Simulation summary

At the CHGNet 0.3.0 (machine-learned potential) level, L12 TiPd3 (Pm-3m) (+1.5% uniaxial strain along [111]) shows an energy relative to the unstrained cell of 1.226 meV/atom and a uniaxial stress, positive in tension of 1.750 GPa.
At the r²SCAN level, NaCl-type strontium oxide (+2.4% biaxial strain in (110), no Poisson relaxation) shows an energy relative to the unstrained cell of 12.68 meV/atom and a mean in-plane stress, positive in tension of 4.865 GPa.
At the r²SCAN level, beta-tellurium trioxide (+1.6% biaxial strain in (10-10), no Poisson relaxation) shows an energy relative to the unstrained cell of 6.377 meV/atom and a mean in-plane stress, positive in tension of 5.351 GPa.
According to PBEsol, Sn2Ge2SSe3 (R3m) (+1.5% uniaxial strain along [11-20]) (remark: doubtful: it relaxed to a cell whose proportions differ from the given one's by over 8%) has an energy relative to the unstrained cell of 1.062 meV/atom and a uniaxial stress, positive in tension of 0.994 GPa.
At the BEEF-vdW level, BaSr3SbBr5 (Imm2) (-1.6% (010) biaxial strain) shows an energy relative to the unstrained cell of 3.033 meV/atom and a mean in-plane stress, positive in tension of -0.764 GPa.
At the HSEsol level, HfZr2Co3Zn3In3 (Imm2) (+0.5% (001) biaxial strain) shows an energy relative to the unstrained cell of 0.284 meV/atom and a mean in-plane stress, positive in tension of 0.575 GPa.
According to r²SCAN, beta-yttrium pyrosilicate (+1% (001) biaxial strain) has an energy relative to the unstrained cell of 1.724 meV/atom and a mean in-plane stress, positive in tension of 2.111 GPa.
According to SCAN+rVV10, cesium hexafluoroaurate (R-3m) (+1% biaxial strain in (0001), no Poisson relaxation) has an energy relative to the unstrained cell of -0.112 meV/atom and a mean in-plane stress, positive in tension of 0.549 GPa.
According to r²SCAN, β-lead dioxide (P42/mnm) (under uniaxial strain of -0.75% in the [100] direction) has an energy relative to the unstrained cell of 0.148 meV/atom and a uniaxial stress, positive in tension of -0.460 GPa.
According to LDA, Li2PbGeS4 (I-42m) (under uniaxial strain of -2.4% in the [001] direction) has an energy relative to the unstrained cell of 1.766 meV/atom and a uniaxial stress, positive in tension of -1.221 GPa.
At the PBEsol level, tetragonal zircon BVO (under uniaxial strain of +1.5% in the [001] direction) shows an energy relative to the unstrained cell of 2.016 meV/atom and a uniaxial stress, positive in tension of 3.087 GPa.
According to PET-MAD-S 1.6+D3(BJ) (machine-learned potential), HfSnS2Se2 (P-3m1) (-0.5% (0001) biaxial strain) has an energy relative to the unstrained cell of 0.561 meV/atom and a mean in-plane stress, positive in tension of -0.770 GPa.
According to GFN1-xTB (tight binding), In5NP3As (Imm2) (under uniaxial strain of -2% in the [100] direction) has an energy relative to the unstrained cell of 2.158 meV/atom and a uniaxial stress, positive in tension of -1.413 GPa.
At the r²SCAN level, SnZrCl6 (R-3) (under uniaxial strain of +0.8% in the [0001] direction) shows an energy relative to the unstrained cell of 0.126 meV/atom and a uniaxial stress, positive in tension of 0.182 GPa.
At the PET-MAD-S 1.6 (machine-learned potential) level, BaNiPF (P4/nmm) (+0.8% biaxial strain in the (001) plane) shows an energy relative to the unstrained cell of 0.776 meV/atom and a mean in-plane stress, positive in tension of 0.822 GPa.
According to r²SCAN, BaAl2O4 (Ama2) (+2% biaxial strain in the (001) plane) has an energy relative to the unstrained cell of 7.075 meV/atom and a mean in-plane stress, positive in tension of 3.724 GPa.
According to MACE-MPA-0 (machine-learned potential), HfAg5 (P4/mmm) (-1% (001) biaxial strain) has an energy relative to the unstrained cell of 0.268 meV/atom and a mean in-plane stress, positive in tension of -0.257 GPa.
According to SevenNet-0 (machine-learned potential), PdNi3Si4 (Amm2) (+1% (100) biaxial strain) has an energy relative to the unstrained cell of 0.942 meV/atom and a mean in-plane stress, positive in tension of 1.169 GPa.
At the LDA level, AlSiP (R3m) (+0.75% (11-20) biaxial strain) shows an energy relative to the unstrained cell of 1.326 meV/atom and a mean in-plane stress, positive in tension of 1.381 GPa.
According to rev-vdW-DF2, RbAlPH (P63mc) (-1.5% biaxial strain in the (0001) plane) has an energy relative to the unstrained cell of 3.327 meV/atom and a mean in-plane stress, positive in tension of -1.663 GPa.
According to SevenNet-0 (machine-learned potential), LaNiSb2 (P4/nmm) (-0.5% (110) biaxial strain) has an energy relative to the unstrained cell of 0.385 meV/atom and a mean in-plane stress, positive in tension of -0.502 GPa.
According to SevenNet-0 (machine-learned potential), BiNbO4 (Cmc21) (+2.25% uniaxial strain along [010], other dimensions held) has an energy relative to the unstrained cell of 1.621 meV/atom and a uniaxial stress, positive in tension of 1.540 GPa.
At the PBEsol level, In2S (Cmcm) (-1.5% biaxial strain in the (001) plane) (remark: doubtful) shows an energy relative to the unstrained cell of 4.732 meV/atom.
At the PBEsol level, GeSe2O6 (P21/c) (-1% (100) biaxial strain) shows an energy relative to the unstrained cell of 0.611 meV/atom and a mean in-plane stress, positive in tension of -0.702 GPa.